First-principles data

At the RPBE level, the Σ5 (310)[001] symmetric tilt coincidence-site-lattice boundary in CsCl-type RhAl with Si occupying the Al site (one solute atom per 0.84 nm²) (remark: not checked against measurements) shows a Rice-Wang change in work of separation per solute atom, solute at its most stable site on either fracture surface (negative if embrittling) of -0.41 eV.